First-principles data

[HSE] β-Si3N4 in P63/m, Au on Si's site, charge -2, spin 1/2, about C1 symmetry, nucleus: Si with 4 N at 1.65 to 1.75 Å, 3.17 Å from the atom with the most spin: net spin on the atom (in its Voronoi cell) = 0.006 electrons, net p spin on the atom (in its PAW sphere) = 0.001 electrons, net d spin on the atom (in its PAW sphere) = 0.003 electrons
[r²SCAN] F interstitial in amorphous In-Ga-Zn-O (In:Ga:Zn = 2:1:2), -1 charge state, F as fluoride coordinated to Zn (1.97 Å) and In (2.32 Å) (remark: a learned potential made the glass): highest harmonic wavenumber of the defect's atoms, with the host held = 355 cm-1, Bader charge of that F = -0.80 e